Simulation summary

Crystal	Space group	Case	Method	Remark	Result
MnPZr	Pnma	(010) surface, thickness t = 3.6 Å	PBEsol	-	specific surface energy 2.5 J m⁻²
NbIr3	P63/mmc	(0001) surface, 8.9 Å film	rVV10+SOC	-	specific surface energy 2.8 J m⁻²
GeLaNPd	P4/nmm	-	LDA	-	average DOS within approximately ±0.2 eV of the Fermi level 0.405 states/eV per atom
MgGa2SiN4	I-42m	(100) surface, 4.5 Å film	HSE06	-	theoretical band gap 0.3 eV
InZr$_2$	P6$_3$/mmc	neutral Zr-site vacancy (14-fold site), 36-atom supercell, Zr-rich conditions	r2SCAN	-	E$_{form}$ 1.7 eV
In$_5$LaRh$_6$	Cmmm	-	PBEsol	-	average DOS within approximately ±0.4 eV of the Fermi level 0.395 states/eV per atom
S$_4$Se$_4$Sn$_3$W	Cm	neutral S-site vacancy (site 2 of 3), relative to the pure elements, supercell of 24 atoms	MACE-MPA-0 (machine-learned potential)	-	E$_{form}$ 1.6 eV
Hg3PI3	Pm	Tl substituting for Hg (2-fold site), 1 in 12	HSE06	doubtful	theoretical widest DOS gap near the Fermi level E$_F$ 0.693 eV